Simulation summary

1. Cu6BiSbSe8 in Amm2, +3.6% biaxial strain in the (001) plane: DFT (r2SCAN) d_max from Sb to its first coordination shell 2.715 Å, (001) out-of-plane strain -5.345 %
2. CeInZn in No. 194, (11-20) in-plane biaxial strain of +1.5%: DFT (PBEsol) (remark: doubtful) net magnetic moment μ 0.3 μB/atom
3. Ga2Ge2S5 in No. 164: DFT (LDA) atomic volume 18 Å³ per atom
4. Al3Ga2NiZr3 in No. 189: SevenNet-l3i5 (machine-learned potential) E_f -0.7 eV atom⁻¹
5. AlCoV in No. 107, in the CoFeAl lattice: PBEsol+DMFT largest screened d-shell local moment in the paramagnetic phase 0.244 Bohr magnetons, instantaneous d-shell moment (maximum over sites) 1.893 Bohr magnetons, quasiparticle mass renormalization 1.384
6. AuIn2IrMg4 in No. 187: DFT (LDA) density of states within about 0.2 eV of the Fermi energy 0.362 states/eV per atom
7. TiNAt in Pmmn: HSE06+D3(BJ) calculated VBM–CBM gap 0.0 eV
8. BiTaS4 in C2/m: r2SCAN+D3(BJ) density of states within about 0.2 eV of the Fermi energy 0.079 states/eV per atom
9. dimercury difluoride in No. 139: HSE06+D3 average electron effective mass 0.40 m_e
10. TiSe3 in Cmcm, +2.4% biaxial strain in the (010) plane, other dimensions held: r2SCAN+D3(BJ) E_strain 9.595 meV/atom, mean in-plane stress (negative in compression) 2.958 GPa
11. Cr2GaNaO8 in No. 12, (100) in-plane biaxial strain of +1.2%: PET-MAD-S 1.6+D3(BJ) (machine-learned potential) E_strain 1.433 meV/atom, mean in-plane stress (negative in compression) 1.472 GPa
12. CoPu2 in No. 189: PBEsol+SOC net magnetic moment μ 3.0 μB/atom